Simulation summary

At the r2SCAN level, Ir7Zn5B3 (Pmma) shows a plasma frequency of 4.20 eV, a rms Fermi velocity of 5.69 ×10⁵ m/s, a resistivity times mean free path of 16.8 ×10⁻¹⁶ Ω m², a lowest plasma frequency of 2.31 eV, a highest plasma frequency of 6.08 eV and a resistivity times mean free path along best axis of 8.49 ×10⁻¹⁶ Ω m².
At the r2SCAN level, Ta₃Pt₅ (P4/mmm) shows a plasma frequency of 3.27 eV, a rms Fermi velocity of 3.28 ×10⁵ m/s, a resistivity times mean free path of 17.1 ×10⁻¹⁶ Ω m², a lowest plasma frequency of 2.63 eV, a highest plasma frequency of 3.54 eV and a resistivity times mean free path along best axis of 15.3 ×10⁻¹⁶ Ω m².
According to r2SCAN, Pd₂₅Ge₉ (P-3) has a plasma frequency of 3.00 eV, a rms Fermi velocity of 3.71 ×10⁵ m/s, a resistivity times mean free path of 21.3 ×10⁻¹⁶ Ω m², a lowest plasma frequency of 2.49 eV, a highest plasma frequency of 3.23 eV and a resistivity times mean free path along best axis of 18.8 ×10⁻¹⁶ Ω m².
According to r2SCAN, Ca₃PdSn₃ (C2/m) has a plasma frequency of 2.83 eV, a rms Fermi velocity of 5.30 ×10⁵ m/s, a resistivity times mean free path of 34.3 ×10⁻¹⁶ Ω m², a lowest plasma frequency of 1.90 eV, a highest plasma frequency of 3.92 eV and a resistivity times mean free path along best axis of 19.0 ×10⁻¹⁶ Ω m².
At the r2SCAN level, Sc3Au (Immm) shows a plasma frequency of 3.49 eV, a rms Fermi velocity of 3.84 ×10⁵ m/s, a resistivity times mean free path of 16.7 ×10⁻¹⁶ Ω m², a lowest plasma frequency of 2.46 eV, a highest plasma frequency of 4.32 eV and a resistivity times mean free path along best axis of 12.3 ×10⁻¹⁶ Ω m².
According to r2SCAN, ScZr₂Fe₉ (R-3m) has a plasma frequency of 3.09 eV, a rms Fermi velocity of 3.19 ×10⁵ m/s, a resistivity times mean free path of 17.9 ×10⁻¹⁶ Ω m², a lowest plasma frequency of 2.33 eV, a highest plasma frequency of 3.41 eV and a resistivity times mean free path along best axis of 14.8 ×10⁻¹⁶ Ω m².
At the r2SCAN level, Sc₄Co₂Ni (R-3m) shows a plasma frequency of 3.44 eV, a rms Fermi velocity of 3.74 ×10⁵ m/s, a resistivity times mean free path of 16.3 ×10⁻¹⁶ Ω m², a lowest plasma frequency of 3.42 eV, a highest plasma frequency of 3.47 eV and a resistivity times mean free path along best axis of 16.1 ×10⁻¹⁶ Ω m².
At the r2SCAN+rVV10 level, Y₅Si₂Sb₂ (Cmce) shows a plasma frequency of 1.96 eV, a rms Fermi velocity of 2.32 ×10⁵ m/s, a resistivity times mean free path of 32.8 ×10⁻¹⁶ Ω m², a lowest plasma frequency of 1.50 eV, a highest plasma frequency of 2.19 eV and a resistivity times mean free path along best axis of 28.5 ×10⁻¹⁶ Ω m².